Calculated properties

## S₆Sn₂V (P3̄m1), uniaxial strain ∥ [112̄0]: -2%
PBE+D3(BJ) results
calculated band gap: 0.00 eV

## HfMoP₂ (P3̄m1), uniaxial strain ∥ [112̄0]: +2.4%
DFT (r2SCAN) results
calculated band gap: 0.00 eV